Computed values

hydroxylated monoclinic ZrO2(-111), with 4.5 bridging OH per nm², Zr atom (in C6H18N3Zr; bonded to 3 N, and to 2 O of the surface) of the adsorbed product of the step O-H* + Zr(NMe2)4 → O-Zr(NMe2)3* + HNMe2, coverage 0.75 per nm² by r²SCAN ΔSCF on r²SCAN+rVV10 geometries (remark: not checked against measurements; the product may have lower forms; less sure for a transition metal in a compound) -> core-level Zr 3d5/2 binding-energy shift (relative to Zr bonded to 4 N in gaseous Zr(NMe2)4) 0.04 eV, initial-state part of the Zr 3d5/2 shift (relative to Zr bonded to 4 N in gaseous Zr(NMe2)4) 0.91 eV, final-state (screening) part of the Zr 3d5/2 shift (relative to Zr bonded to 4 N in gaseous Zr(NMe2)4) -0.87 eV
CH3-functionalized a-SiO2 with 4.1 Si-CH3 sites per nm², Zr atom (in Cl3Zr; bonded to 3 Cl, and to O of the surface) of reacted ZrCl4 (split into Cl3Zr (on O) and Cl (on Si)), coverage 0.69 per nm² by PBEsol ΔSCF on r²SCAN+rVV10 geometries (remark: not checked against measurements; one small patch, and a learned potential made the glass; other products may be lower; less sure for a transition metal in a compound) -> XPS chemical shift of Zr 3d5/2 vs. Zr bonded to 4 Cl in ZrCl4(g) -1.50 eV
Si(100)-(2×1) with two Cl atoms per dimer, one at each end, Zr atom (in C8H24N4Zr; bonded to 4 N, and to Cl of the surface) of reacted Zr(NMe2)4 (split into C6H18ClN3Zr (with Cl from the slab, with no bond to the surface) and C2H6N (on Si)), coverage 0.85 per nm² by r²SCAN ΔSCF on r²SCAN+rVV10 geometries (remark: not checked against measurements; other products may be lower; less sure for a transition metal in a compound) -> core-level Zr 3d5/2 binding-energy shift (relative to Zr bonded to 4 N in gaseous Zr(NMe2)4) 0.54 eV, initial-state part of the Zr 3d5/2 shift (relative to Zr bonded to 4 N in gaseous Zr(NMe2)4) 1.67 eV, final-state (screening) part of the Zr 3d5/2 shift (relative to Zr bonded to 4 N in gaseous Zr(NMe2)4) -1.13 eV